{"formula": "SiH₂I₂ + Ga(CH₃)₃ → SiHI₂CH₃ + GaH(CH₃)₂ (gas-phase ligand exchange)", "xc": "ωB97M-V//ωB97X-D3(BJ)", "remark": "not checked against measurements", "activation enthalpy ΔH‡ at 298 K for the singlet pathway from isolated reactants [kJ/mol]": 83.5}
{"formula": "vapor-phase conversion of RhCl₃ into RhH(PH₂)Cl₃ via PH₃ oxidative addition", "xc": "ωB97M-V//ωB97X-D3(BJ)", "remark": "this method missed its lab check on activation energies; a ground state's spin is unsure; spin-contaminated; a lower saddle may exist", "activation enthalpy ΔH‡ at 298 K for the singlet pathway from isolated reactants [kJ/mol]": -14.6}
{"formula": "vapor-phase conversion of Ir(CH₂CHCH₂)(CO)₂ into IrH(CH₂CHCH₂)I(CO)₂ via HI oxidative addition", "xc": "PW6B95-D3(BJ)//ωB97X-D3(BJ)", "remark": "the same calculation in ωB97M-V missed its lab check on activation energies", "activation enthalpy ΔH‡ at 298 K for the singlet pathway from isolated reactants [kJ/mol]": -18.1}
{"formula": "protonolysis reaction Nb(CH₃)₃Cl₂(g) + CH₃OH(g) → Nb(CH₃O)(CH₃)₂Cl₂(g) + CH₄(g)", "xc": "PW6B95-D3(BJ)//ωB97X-D3(BJ)", "remark": "the same calculation in ωB97M-V missed its lab check on activation energies", "activation enthalpy ΔH‡ at 298 K for the singlet pathway from isolated reactants [kJ/mol]": 31.7}
{"formula": "gas-phase protolysis TaHCp2Cl2 + HCl → TaCp2Cl3 + H2", "xc": "PBE0-D3(BJ)//ωB97X-D3(BJ)", "remark": "the same calculation in ωB97M-V missed its lab check on activation energies", "activation enthalpy ΔH‡ at 298 K for the singlet pathway from isolated reactants [kJ/mol]": 84.4}
{"formula": "the gas-phase reaction MoCp2 + Si(OH)(OSiH3)3 → MoH(OSi(OSiH3)3)Cp2", "case": "second reactant: a molecular model of a lone silanol; surface modeled: silica", "xc": "ωB97M-V//ωB97X-D3(BJ)", "remark": "not checked against measurements", "enthalpy barrier at 298 K with respect to the free reactants on the triplet potential energy surface [kJ/mol]": 71.9}
{"formula": "ReF₆ + Zn(C₂H₅)₂ → Re(C₂H₅)F₅ + Zn(C₂H₅)F (gas-phase ligand exchange)", "xc": "PW6B95-D3(BJ)//ωB97X-D3(BJ)", "remark": "not checked against measurements; strong spin-orbit coupling is left out", "enthalpy barrier at 298 K with respect to the free reactants on the doublet potential energy surface [kJ/mol]": 28.3}
{"formula": "protonolysis reaction BCl₂CH₃(g) + HCl(g) → BCl₃(g) + CH₄(g)", "xc": "PBE0-D3(BJ)//ωB97X-D3(BJ)", "remark": "the same calculation in ωB97M-V missed its lab check on activation energies", "activation enthalpy ΔH‡ at 298 K for the singlet pathway from isolated reactants [kJ/mol]": 109.4}
{"formula": "gas-phase reaction CoCp2 + C6H5OH → Co(OC6H5)Cp + CpH", "case": "second reactant: a molecular model of a phenolic hydroxyl; surface modeled: an oxidised carbon mask, or a resist", "xc": "PW6B95-D3(BJ)//ωB97X-D3(BJ)", "remark": "not checked against measurements; the saddle lies below the separated products", "enthalpy of activation at 298 K relative to the separated reactants on the quartet path [kJ/mol]": 67.8}
{"formula": "gas-phase abstraction Ru(cod)(CO)3 + OH → Ru(cyclo[CH2CH2CHCHCH2CHCHCH])(CO)3 + H2O", "case": "cod: 1,5-cyclooctadiene", "xc": "PW6B95-D3(BJ)//ωB97X-D3(BJ)", "remark": "the same calculation in ωB97M-V missed its lab check on activation energies", "enthalpy barrier at 298 K with respect to the free reactants on the doublet potential energy surface [kJ/mol]": -34.1}
{"formula": "the gas-phase protolysis Ga(CH3)2F + HF → Ga(CH3)F2 + CH4", "xc": "PBE0-D3(BJ)//ωB97X-D3(BJ)", "remark": "the same calculation in ωB97M-V missed its lab check on activation energies", "activation enthalpy ΔH‡ at 298 K for the singlet pathway from isolated reactants [kJ/mol]": 20.5}
{"formula": "protonolysis reaction NbF₃I₂(g) + HI(g) → NbF₂I₃(g) + HF(g)", "xc": "r2SCAN-D4//ωB97X-D3(BJ)", "remark": "the same calculation in ωB97M-V missed its lab check on activation energies; the saddle lies below the separated products", "activation enthalpy ΔH‡ at 298 K for the singlet pathway from isolated reactants [kJ/mol]": 26.2}
{"formula": "the gas-phase protolysis SiH3N(CH3)2 + (CH3)2NNH2 → SiH3NHN(CH3)2 + HN(CH3)2", "xc": "PBE0-D3(BJ)//ωB97X-D3(BJ)", "remark": "the same calculation in ωB97M-V missed its lab check on activation energies", "activation enthalpy ΔH‡ at 298 K for the singlet pathway from isolated reactants [kJ/mol]": 79.8}
{"formula": "HfI₄ + SiH₂Cl₂ → HfHI₃ + SiHCl₂I (gas-phase ligand exchange)", "xc": "r2SCAN-D4//ωB97X-D3(BJ)", "remark": "not checked against measurements; the saddle lies below the separated products", "activation enthalpy ΔH‡ at 298 K for the singlet pathway from isolated reactants [kJ/mol]": 101.6}
{"formula": "protonolysis reaction MoO₂Cl₂(g) + CH₃CH₂OH(g) → MoO₂(CH₃CH₂O)Cl(g) + HCl(g)", "xc": "ωB97M-V//ωB97X-D3(BJ)", "remark": "this method missed its lab check on activation energies", "activation enthalpy ΔH‡ at 298 K for the singlet pathway from isolated reactants [kJ/mol]": 21.4}
{"formula": "gas-phase silylation reaction SiH₂I₂ + Si₂Cl₆ → SiH₂ISiCl₃ + SiCl₃I", "xc": "PBE0-D3(BJ)//ωB97X-D3(BJ)", "remark": "not checked against measurements; a lower saddle may exist", "activation enthalpy ΔH‡ at 298 K for the singlet pathway from isolated reactants [kJ/mol]": 274.0}